Simulation summary

LAK on r²SCAN geometries predicts that an O atom (bonded to 1 In and 2 Ga; to 2 In and 2 Ga without the defect; 3.51 Å from the defect) at an O vacancy holding one H (charge +1; as H on metal; the missing O was bonded to 3 In and 1 Ga; nearest metals Ga at 1.8 Å, In at 2.3 Å, In at 2.4 Å, Ga at 3.2 Å and In at 3.3 Å) in amorphous In-Ga oxide (In:Ga = 1:1) (remark: such values missed their lab check; a learned potential made the glass) has a ¹⁷O NMR quadrupolar coupling parameter C_Q of 2.70 MHz.